[RPBE] V_Al on the Al–Lu-terminated L1_2 Al3Lu(111) surface, ideal cut (remark: not checked against measurements; this ideal face wouldn't be stable in equilibrium): E_f,eff (300 °C, stoichiometric bulk reference) = 0.68 eV
[DFT (r2SCAN)] the Hf adatom on Al/Hf-terminated CrB-type HfAl(001), ideal cut (remark: not checked against measurements; its lowest form is Hf on Al's site plus Al adatom; uses lower magnetic states in which it wasn't relaxed; this ideal face wouldn't be stable in equilibrium): E_f,eff (300 °C, stoichiometric bulk reference) = 0.02 eV
[DFT (PBEsol)] the Rh vacancy on Rh/Si-terminated B20 RhSi(100), ideal cut, lowest-energy termination (remark: not checked against measurements): E_f,eff (300 °C, stoichiometric bulk reference) = 1.11 eV
[DFT (r2SCAN)] OsSi [Pm-3m], Os vacancy (remark: this method missed its lab check on diffusion in compounds; uses lower magnetic states in which it wasn't relaxed): E_f,eff (300 °C, stoichiometric composition) = 0.89 eV